First-principles data

r²SCAN predicts that Zr5SiSb3 [P6_3/mcm, no. 193] has an ωp (E ∥ a) of 2.3 eV and a plasma energy along the c axis of 3.1 eV. r²SCAN gives thiospinel NiCo2S4 a Drude plasma frequency of 2.7 eV, a Fermi-surface rms of the electron group velocity of 0.30 ×10⁶ m/s, a density of states at the Fermi level for both spins of 0.47 per eV per atom, a λep of 0.34, a transport EPC parameter of 0.34 and an energy below which phonons contribute 50% of the transport coupling constant λtr of 29 meV.